* IrCu5 [R32]: GGA-PBEsol (remark: without LO-TO splitting) highest-frequency Γ mode without LO–TO splitting 255 1/cm
* In₂Al₂As₃Sb [Fmm2]: r²SCAN mh* (harmonic average over directions) 0.152 mₑ
* CrIr₂ [Cm]: PBEsol+DMFT computed energy gap 0.00 eV
* La₂Y₄Li₅Au [I4/mmm]: GGA-PBEsol heat of formation -0.04 eV atom⁻¹
* AgP2VS6 [P2/c]: r2SCAN+D3(BJ) heat of formation -0.59 eV atom⁻¹
* Ti₂CoNiSi₄ [Pm]: r²SCAN volume per atom 12.7 Å³/atom
* TiGe₂O₆ [P3̄1m]: RS-DDH computed energy gap 3.80 eV
* Al₇PSb₆ [I4̄m2]: r²SCAN volume per atom 28.0 Å³/atom
* In₂SnGeTe₄ [P2/m]: SOGGA density of states within about 0.2 eV of the Fermi energy 0.417 states/eV per atom
* Ce3ZnN [P4/mmm], on the lattice of La3ZnN: SevenNet-0 (machine-learned potential) polycrystalline shear modulus in the Voigt-Reuss-Hill approximation 14.84 GPa, Hill-averaged Young's modulus 37.72 GPa, elastic stiffness constant C11 48.05 GPa, elastic stiffness constant C12 11.36 GPa, elastic stiffness constant C13 23.34 GPa, elastic stiffness constant C33 35.24 GPa
* C₆H₆Br₂N₂O [P1̄]: rVV10 (remark: doubtful) mh* (harmonic average over directions) 3.542 mₑ
* VPt₂Al₄ [R3̄m], +1% uniaxial strain along [1-100]: GGA-PBEsol (remark: not the ground state) computed energy gap 0.00 eV
* MnCo₃Pd₂Ni₂ [P4̄m2]: GGA-PBEsol net spin moment 1.35 μB/atom
* CdLaPd₂ [R3̄m]: r²SCAN heat of formation -0.72 eV atom⁻¹
* HfPd₂In [P4/mmm], +0.8% biaxial strain in the (001) plane: r²SCAN wavenumber of the lowest-lying optical phonon at the Brillouin zone centre (negative if imaginary) 83.21 1/cm
* CuTaF₆ [C2/m]: rev-vdW-DF2 heat of formation -2.73 eV atom⁻¹
* TiPtSe₂Te₂ [P3m1], +1.5% uniaxial strain along [1-100]: r2SCAN+D3(BJ) average transverse strain -0.658 %
* PtCuPTe₂ [Cmc2₁]: HSE (remark: doubtful: it includes the strain energy of another functional's geometry) heat of formation -0.33 eV atom⁻¹
* Pt7In [Fm-3m]: HSE (remark: doubtful) density of states within about 0.2 eV of the Fermi energy 0.853 states/eV per atom
* BaPb4S5 [Immm]: r²SCAN (remark: doubtful) mh* (harmonic average over directions) 0.290 mₑ
* Fe6SiC2F6 [P-31m]: DFT-LDA density of states within about 0.4 eV of the Fermi energy 1.073 states/eV per atom, spin polarization ratio near the Fermi energy -64.03 %, largest on-site spin moment 2.531 Bohr magnetons
* Mg₈Ag₆AlIn [I4/mmm]: PET-OMAD-S (machine-learned potential) volume per atom 18.4 Å³/atom
* CaGeS2O8 [R-3m]: r2SCAN0 computed minimum direct band gap 6.290 eV
* VMo2TaSe8 [P3m1], +1.5% uniaxial strain along [11-20], other dimensions held: r2SCAN+rVV10 mean nearest-neighbor separation 2.540 Å, shortest Mo–X distance (X in the first shell) 2.539 Å, largest Mo–ligand distance in the first coordination shell 2.551 Å
* Au₃AgSn₃ [Cm], -1% biaxial strain in the (100) plane: TM density of states within about 0.2 eV of the Fermi energy 0.354 states/eV per atom, average in-plane stress (σxx + σyy)/2 (tensile > 0) -1.055 GPa
* TiGe [Cmmm]: HSE heat of formation -0.53 eV atom⁻¹
* Zr₆N₆TeS₂ [P3̄1m]: r²SCAN bulk modulus 157 GPa
* In7GaN5As3 [P3m1]: M06-2X computed energy gap 1.01 eV
* CoCu₆ [R3̄]: GGA-PBEsol polycrystalline shear wave velocity 2.646 km/s, Debye temperature ΘD from the average sound velocity 395.1 K
* PtCo₃Ni [R3m]: GGA-PBEsol lattice parameter along the a axis 2.572 Å, lattice parameter c 30.52 Å, mass density 12.27 g/cm^3, mean nearest-neighbor separation 2.459 Å, shortest Ni–X distance (X in the first shell) 2.434 Å, largest Ni–ligand distance in the first coordination shell 2.649 Å
* half-Heusler ScNiSb: MS2 volume per atom 18.4 Å³/atom
* In₇P₄As₃ [R3m], R3m order with 43% unlike pairs: GGA-PBEsol volume per atom 26.6 Å³/atom